Calculated properties

We ran r2SCAN+rVV10 on the band of the antisymmetric Hf-N stretch of N bonded to two C and Hf (mixed with the rock of CH3 bonded to N; symmetric N-C stretch of CH3 bonded to N; one mode per cell) at the reacting site after the step Zn-O-H* + Hf(NMe2)4 → Zn-O-Hf(NMe2)3* + HNMe2 (earlier: ZnMe2 binds at O-H and loses Me as CH4, then H2O replaces the grafted group's Me with OH, releasing CH4) on (101)-oriented alpha-cristobalite SiO2 with 4.9 Q3 Si-OH surface sites per nm² (computational cell 1.6 nm² in area) (remark: not checked against measurements; the product may have lower forms) and found that its infrared intensity (per cell, field normal to the surface) is 3.9 km/mol.